DFT results

KNaCuCl3 (Cmcm) / r²SCAN shifted to the HSE06 gap / photon energy at which the direct absorption coefficient reaches 1 μm⁻¹ 4.23 eV / calculated absorption onset energy minus bandgap 0.09 eV / photon energy at which the direct absorption coefficient reaches 10 μm⁻¹ 5.30 eV / coefficient of direct absorption for 589 nm light 0.00 per μm / photovoltaic efficiency limit of a 0.5 μm film from direct optical transitions 0.0 %
Na2PmYS4 (P2/m, No. 10) / HSE (remark: 4f levels left out) / calculated direct band gap 3.15 eV
CaPtGa4 (Cmcm, No. 63) / r²SCAN / bandwidth of hyperbolic dispersion 0.00 eV / mean imaginary dielectric constant ε₂ due to interband transitions at wavelengths of 800 to 2500 nm 47
Cs3AlH6 (Fm-3m, No. 225) / r²SCAN shifted to the HSE06 gap / static index of refraction (electronic only) 1.81 / clamped-ion dielectric permittivity ε(∞) 3.26 / index of refraction at 589 nm 1.85 / Abbe number 23 / photon energy at which the direct absorption coefficient reaches 1 μm⁻¹ 4.12 eV / calculated absorption onset energy minus bandgap 0.69 eV
Pd5Au2 (C2/c, No. 15) / r²SCAN / calculated Eg (with SOC) 0.00 eV
Am6HfO12 (R-3, No. 148) / r²SCAN / partial DOS of Am 6d states at EF per eV and Am atom 0.039 / partial DOS of Am 5f states at EF per eV and Am atom 1.38 / partial DOS of Hf 5d states at EF per eV and Hf atom 0.026 / partial DOS of O 2p states at EF per eV and O atom 0.14
MgAlON (Pca2_1, No. 29) / r²SCAN / shear modulus μ 83.6 GPa / Young's modulus (Y) 214 GPa / Poisson's ratio ν 0.28 / theoretical density 3.04 g/cc / bulk modulus (K) 161 GPa / A^U 0.04
NiPt8Cu2 (C2/m) / r²SCAN / total magnetic moment per atom 0.17 μB/atom
pyrite-type RuTe2, 99Ru Mössbauer resonance / r²SCAN / isomer shift (IS) at the Ru site relative to Ru metal -0.61 mm/s / Ru quadrupole coupling constant -0.49 mm/s / electric field gradient Vzz at Ru -6.27 ×10²¹ V/m² / η of the EFG at Ru 0.00
Ag2VCl6 (P2_1/c, No. 14) / r²SCAN+U+rVV10 / magnetic moment at the Ag site -0.03 Bohr magnetons / magnetic moment at the V site 1.10 Bohr magnetons
PrNiGa (Pnma, No. 62) / r²SCAN / DOS(EF) 0.64 per eV per atom
Na3VO2S2 (Pbca) / r²SCAN / formation enthalpy -1.84 eV per atom
C8H12N6O7 (P21) / r²SCAN+rVV10 shifted to the HSE06 gap / photon energy at which the direct absorption coefficient reaches 1 μm⁻¹ 3.58 eV / calculated absorption onset energy minus bandgap 0.15 eV / photon energy at which the direct absorption coefficient reaches 10 μm⁻¹ 4.41 eV / coefficient of direct absorption for 589 nm light 0.00 per μm / photovoltaic efficiency limit of a 0.5 μm film from direct optical transitions 0.8 %
TlPdInF6 (C2, No. 5) / r²SCAN / calculated energy gap 1.62 eV
Sc6PdAu5 (Cmmm, No. 65) / r²SCAN / Bader volume averaged over Sc sites 11.0 Å³ / Bader volume averaged over Pd sites 24.7 Å³ / Bader volume averaged over Au sites 27.9 Å³
Y2Ru12Si7 (P-6, No. 174) / r²SCAN / DOS(EF) 0.90 per eV per atom